DFT results

* As16S17 (111) surface in P2: r2SCAN+rVV10 surface energy 0.14 J/m2
* MgWRu2 intermetallic in Fm-3m, (110) facet: DFT (r2SCAN) workfunction 4.48 eV
* BN in P63/mmc: DFT (r2SCAN) magnetic moment per atom 0.00 μ_B/atom
* thorium nickel carbide Th4Ni2C5 in Pmmm: DFT (r2SCAN) mean atomic volume 15.9 Å^3/atom
* lead sulfide PbS3 in P21/m: r2SCAN+rVV10 heat of formation -0.25 eV per atom
* Zr5Pb3 intermetallic in P63/mcm, (11-20) facet: DFT (r2SCAN) surface energy 1.42 J/m2
* tin vanadium oxide SnV6O12 in I4/m: r2SCAN+U (remark: the magnetic order is undecided) magnetic moment per atom 0.42 μ_B/atom
* lead magnesium chloride PbMg2Cl6 in P-31m: DFT (r2SCAN) low-frequency dielectric constant 11.5
* Sc6Sb5Se in C2/m: DFT (r2SCAN) B0 72 GPa
* alpha-BaCu4S3 (101) surface: DFT (r2SCAN) surface energy 0.47 J/m2
* iron gallium oxide Fe9Ga7O24 in P1: hybrid DFT (HSE06) calculated Eg (direct) 3.38 eV
* barium silver vanadium fluoride Ba2Ag2VF12 in P-1: r2SCAN+U crystal density 5.05 g/cm^3, E_hull (compound itself excluded from the hull) 23 meV atom⁻¹